ZrSnS4 in Imma, orthorhombic; PBEsol; atomic volume 23.1 Å³/atom
Sr2CaPd3Sb4 in P-4m2, tetragonal, v_Sr⁰, 30-atom supercell; HSE06; density of states N(E) averaged over approximately E_F ± 0.4 eV 0.349 states/eV per atom
Au2Ag7Ga2(010) slab in C2/m, monoclinic, slab thickness = 12.0 Å; HSE06; density of states N(E) averaged over approximately E_F ± 0.2 eV 0.293 states/eV per atom
LaPd2GeSb(110) slab in P4/nmm, tetragonal, slab thickness = 4.5 Å; HSE06; computed band gap E_g 0.00 eV
Ta2Nb3Ru(010) slab in Cmmm, orthorhombic, slab thickness = 6.8 Å; BEEF-vdW (remark: doubtful: it includes the strain energy of another functional's geometry); surface energy γ 2.50 J m-2
Pd8In in I4/mmm, tetragonal; SevenNet-0 (machine-learned potential); C44 53.74 GPa; max. Γ phonon freq. (computed cell) 162.6 cm⁻¹; ν_H 0.402; longitudinal wave speed c_L in a polycrystal 4.264 km/s; transverse elastic wave velocity in the polycrystal 1.726 km/s; Θ_D (elastic) 230.9 K
Al7P3As3Sb in Imm2, orthorhombic, v_P⁰ (site 1 of 3), pure-element reservoirs, 28-atom supercell; PET-OMat-S (machine-learned potential); E_form 3.69 eV
CaLaAgSe3 in P2_1/m, monoclinic, S_Se (next to 1 Ag), 1 of 12 replaced; r2SCAN; unit-cell edge length a 8.510 angstrom; b lattice parameter 4.172 angstrom; unit-cell parameter c 9.274 angstrom; d_avg (doped site to nearest atom) 2.556 angstrom; volume change per atom -0.854 %